DFT results

Within DFT (r2SCAN), As substituting for S in CsAuS (Cmcm) (1 in 8) is found to have a calculated gap between filled and empty levels of 0.689 eV.
A silver atom occupying a tungsten lattice site (AgW) in triclinic copper tungstate (1 in 4) was studied in optB88-vdW (remark: not the ground state), where its calculated gap between filled and empty levels equals 0.000 eV.
Within hybrid DFT (HSE06), an antimony atom occupying a titanium lattice site (SbTi) in cubic rubidium hexabromotitanate(IV) (Fm-3m, #225) (1 in 4) is found to have a calculated gap between filled and empty levels of 0.702 eV, a net spin moment of the cell of 1 μB and a largest spin moment on one atom of 0.171 μB.
A neutral Cl interstitial in TlHgInCl6 (P312) (27-atom cell) was studied in sX-LDA, where its calculated gap between filled and empty levels equals 2.312 eV, its net spin moment of the cell equals 1 μB and its largest spin moment on one atom equals 0.601 μB.
Within DFT (PBEsol), a phosphorus atom occupying an oxygen lattice site (PO) (site 3 of 6) in rhombohedral Cd3 In2 O6 (R3m, #160) (16.7% P) is found to have a calculated gap between filled and empty levels of 0.000 eV.
Within DD-RSH-CAM, a tin atom occupying a gallium lattice site (SnGa) in chalcopyrite copper gallium sulfide (1 in 8) is found to have a calculated gap between filled and empty levels of 0.000 eV.
Within HISS, an oxygen atom occupying a fluorine lattice site (OF) (next to 1 Co and 2 Mg) in orthorhombic Co1 F4 Mg1 (Cmmm, #65) (under +1% of biaxial strain in the (001) plane ({001} on the underlying tetragonal axes), 6.25% O) is found to have a calculated gap between filled and empty levels of 3.520 eV and a net spin moment of the cell of 13 μB.
An arsenic atom occupying a selenium lattice site (AsSe) (site 1 of 2) in orthorhombic Hg4 S1 Se3 (Pmn21, #31) (1 in 12) was studied in hybrid DFT (HSE06), where its calculated gap between filled and empty levels equals 0.000 eV.
Within DFT (PBEsol), an iron atom occupying a silver lattice site (FeAg) in wurtzite-stannite Ag2HgSnSe4 (1 in 8) (remark: doubtful: the moment doesn't fit the electron count, so bands are partly filled on this k-mesh) is found to have a calculated gap between filled and empty levels of 0.000 eV.
Within r2SCAN50, a neutral vanadium-on-zinc antisite (6-fold site) in rhombohedral O4 V2 Zn1 (R3m, #160) (28-atom cell) is found to have a calculated gap between filled and empty levels of 3.968 eV, a net spin moment of the cell of 19 μB and a largest spin moment on one atom of 2.325 μB.
Within hybrid DFT (HSE06), a neutral In vacancy (site 1 of 2) in CdIn2SeTe3 (P1) (35-atom cell) is found to have a calculated gap between filled and empty levels of 0.000 eV.
An antimony atom occupying a selenium lattice site (SbSe) (site 7 of 8) in trigonal Hf1 Se8 Sn2 Zr1 (P3m1, #156) (1 in 32) was studied in HSE06+D3(BJ) (remark: doubtful: the run may have ended in a false, metastable or unconverged electronic or spin state), where its calculated gap between filled and empty levels equals 0.000 eV, its net spin moment of the cell equals 0.000 μB and its largest spin moment on one atom equals 0.000 μB.
Within hybrid DFT (HSE06), an iron atom occupying a nickel lattice site (FeNi) in tetragonal nickel germanate (I41/amd, #141) (1 in 8) is found to have a calculated gap between filled and empty levels of 1.938 eV, a net spin moment of the cell of 18 μB and a largest spin moment on one atom of 3.658 μB.
A phosphorus atom occupying a bismuth lattice site (PBi) in monoclinic Bi1 Ga1 La1 Sb1 (P21, #4) (1 in 8) was studied in hybrid DFT (HSE06), where its calculated gap between filled and empty levels equals 0.000 eV.
Within DFT-LDA, a zinc atom occupying a gallium lattice site (ZnGa) (next to 2 As and 2 Bi) in monoclinic As3 Bi1 Ga4 (C2, #5) (1 in 24) is found to have a calculated gap between filled and empty levels of 0.000 eV.
Within HSE06+D3(BJ), a niobium atom occupying a zirconium lattice site (NbZr) in trigonal Se6 Ti1 Zr2 (P-3m1, #164) (1 in 8) (remark: doubtful: a missing or small moment may come from starting with too little spin, or none) is found to have a calculated gap between filled and empty levels of 0.000 eV.
A germanium atom occupying a gallium lattice site (GeGa) in chalcopyrite copper gallium telluride (I-42d, #122) (1 in 8) was studied in DFT (PBEsol), where its calculated gap between filled and empty levels equals 0.000 eV.
Within hybrid DFT (HSE06), trigonal Al4 As1 In2 N5 (P3m1, #156) is found to have a calculated gap between filled and empty levels of 0.000 eV.
Within DFT (PBEsol), an antimony atom occupying a tin lattice site (SbSn) (site 2 of 2) in orthorhombic Ca1 Se5 Sn4 (Immm, #71) (1 in 12) is found to have a calculated gap between filled and empty levels of 0.000 eV.
A neutral Ti-on-Co antisite (4-fold site) in Co2TiO4 (Imma) (28-atom cell) was studied in hybrid DFT (HSE06) (remark: not the ground state; doubtful: the k-points may have missed a band edge, or a crossing of bands), where its calculated gap between filled and empty levels equals 0.318 eV.
Within BEEF-vdW, a mercury atom occupying an aluminum lattice site (HgAl) in cubic Al1 Co1 Mn2 (F-43m, #216) (1 in 8) (remark: doubtful: the moment doesn't fit the electron count, so bands are partly filled on this k-mesh) is found to have a calculated gap between filled and empty levels of 0.000 eV.
Bi substituting for Mn in InMnF3 (P-1) (1 in 6) was studied in HISS (remark: not the ground state; doubtful: the run may have ended in a false, metastable or unconverged electronic or spin state), where its calculated gap between filled and empty levels equals 0.435 eV and its net spin moment of the cell equals 26 μB.
Within r2SCAN+rVV10, orthorhombic As2 Rb2 V1 (Ibam, #72) is found to have a calculated gap between filled and empty levels of 0.091 eV.
Within vdW-DF-cx, an antimony atom occupying a selenium lattice site (SbSe) (site 1 of 5) in a sheet of Hf3 S3 Se5 Ti1 (1 in 15) is found to have a calculated gap between filled and empty levels of 0.000 eV.
Within WC, a neutral copper vacancy (VCu) in cubic Cu1 Ga1 Rh1 Ta1 (F-43m, #216) (32-atom cell) is found to have a calculated gap between filled and empty levels of 0.000 eV.
triclinic Pb5 S4 Se4 Sn2 Tl1 (P-1, #2) (far pair) was studied in vdW-DF-cx, where its calculated gap between filled and empty levels equals 0.000 eV.
A silver atom occupying a zinc lattice site (AgZn) (site 6 of 6) in trigonal zinc oxide (P3m1, #156) (16.7% Ag) was studied in DFT (PBEsol), where its calculated gap between filled and empty levels equals 0.000 eV.
monoclinic Ag1 F6 Fe1 K1 (C2, #5) was studied in hybrid DFT (HSE06), where its calculated gap between filled and empty levels equals 2.975 eV and its largest spin moment on one atom equals 4.203 μB.
Within hybrid DFT (HSE06), Co substituting for Zn (site 4 of 7) in MgZn7O8 (R3m) (1 in 21) is found to have a calculated gap between filled and empty levels of 2.090 eV, a net spin moment of the cell of 3 μB and a largest spin moment on one atom of 2.659 μB.
A neutral silicon vacancy (VSi) (next to 1 Ge and 3 Si) in tetragonal Ge1 Si14 Sn1 (I-4m2, #119) (32-atom cell) was studied in DFT-LDA, where its calculated gap between filled and empty levels equals 0.000 eV.
Within DSH, a lead atom occupying a molybdenum lattice site (PbMo) (site 1 of 2) in β-magnesium molybdate (C2/m, #12) (1 in 4) is found to have a calculated gap between filled and empty levels of 5.753 eV, a net spin moment of the cell of 2 μB and a largest spin moment on one atom of 0.803 μB.
Within hybrid DFT (HSE06), a neutral phosphorus vacancy (VP) (site 1 of 3) in monoclinic In2 P1 Sb1 (Pm, #6) (24-atom cell) is found to have a calculated gap between filled and empty levels of 0.000 eV.